First-principles data

[PBEsol] La3Al2Sn2 (Immm), (1 0 0) slab, film 6.6 angstroms in thickness: density of states within about 0.2 eV of the Fermi level = 1.088 states/eV per atom
[r²SCAN] Cd2Hg2Se3Te (R3m), S replacing Te (S_Te), substituted fraction x = 1/4: computed gap between filled and empty levels = 0.000 eV
[rev-vdW-DF2] Sb3As5Se12 (Pm): hole mass (harmonic mean over directions) = 0.432 m_e, energy of mixing from Sb2Se3 and As2Se3 in the Pnma structure = 12.33 meV/atom
[PBEsol] HoNi4Au (F-43m), Fe replacing Ni (Fe_Ni), 25% Fe-doped: lattice constant a = 6.898 Å, mean distance from the doped site to its 6 nearest neighbours = 2.418 Å
[HISS] Cd2Hg2SSe3 (P3m1): computed widest gap near the Fermi level = 0.918 eV, computed gap between filled and empty levels = 0.918 eV
[PBEsol] Sc2VAsO8 (I-4m2): volume = 11.6 Å³ per atom
[HSE03+SOC] YZrBi (I4/mmm), (100) surface, 8.5 Å film: computed band gap = 0.00 eV
[HISS] Hf3Cu2Zn3 (P-62m), neutral Xe in an interstitial position (Xe_i), 24-atom supercell: density of states within about 0.4 eV of the Fermi level = 0.404 states/eV per atom
[HSE06] BaLaSiGe (Cmc2_1): energy of formation = -0.72 eV per atom
[r²SCAN] LaZnIn (P6_3mc), Ag replacing Zn (Ag_Zn), substituted fraction x = 1/8: density of states within about 0.4 eV of the Fermi level = 0.482 states/eV per atom
[rev-vdW-DF2] tungsten telluride (P-6m2), free-standing 2D crystal, 1-layer: computed smallest direct gap = 1.030 eV
[PBEsol] HfPd2Au (P4/mmm), (1 1 0) slab, film 12.1 angstroms in thickness: work function = 4.68 eV
[WC] Ti5GeSi2 (Fmmm), Sn replacing Si (Sn_Si), substituted fraction x = 1/8 (remark: doubtful: it includes the strain energy of another functional's geometry): substitution energy = 1.97 eV
[MACE-MPA-0 (machine-learned potential)] Y3RhPd2InSn2 (Cm), neutral native Pd interstitial (Pd_i), supercell size: 27 atoms, reference: pure elements (remark: doubtful: it relaxed to a cell whose proportions differ from the given one's by over 8%): defect formation energy = 1.15 eV
[PET-OMat-S (machine-learned potential)] Zr4TiC5 (I4/mmm): shear modulus (Hill average) = 156.9 GPa, Young's modulus (Hill average) = 379.1 GPa, elastic constant C11 = 422.4 GPa, elastic constant C12 = 123.8 GPa, elastic constant C13 = 100.6 GPa, elastic constant C33 = 453.0 GPa
[PBEsol] CrTi2MoN4 (P3m1) (remark: doubtful: the average over energy may be far from the value at the Fermi level itself, and can even change the other way): density of states within about 0.2 eV of the Fermi level = 0.639 states/eV per atom
[HISS+SOC] MgTeMoO6 (P21212): computed smallest direct gap = 4.791 eV, hole mass (harmonic mean over directions) = 2.886 m_e
[HSE06] CeNiAlSi3 (Cmcm) (remark: doubtful: the average over energy may be far from the value at the Fermi level itself, and can even change the other way): density of states within about 0.4 eV of the Fermi level = 0.375 states/eV per atom
[vdW-DF2] MgCdIn4O8 (R3m), neutral In-site vacancy (V_In) (4-fold site), 28-atom supercell: net spin moment of the cell = 3 μB, largest spin moment on one atom = 0.571 μB
[HSE06] lithium potassium sulphate (P6_3), P replacing O (P_O) (2-fold site), substituted fraction x = 1/24 (remark: doubtful: it includes the strain energy of another functional's geometry): substitution energy = 5.96 eV
[HSE06] BaIrSbO6 (P312), neutral H in an interstitial position (H_i), supercell size: 27 atoms, reference: pure elements (remark: doubtful: it includes the strain energy of another functional's geometry): defect formation energy = -0.93 eV
[r²SCAN] Nb8NiPt3 (C2/m): mean distance from Pt to its 12 nearest neighbours = 2.833 Å, mean distance from Ni to its 12 nearest neighbours = 2.820 Å
[r2SCAN+D3(BJ)] Pd2S3 (Pmmn), free-standing 2D crystal, 1-layer: energy of formation = -0.31 eV per atom
[r²SCAN] La3Ga3Al (P-1), neutral Al-site vacancy (V_Al), 28-atom supercell: mean outward shift of the defect site's first shell of neighbours = 0.063 Å, largest shift of a host atom = 0.400 Å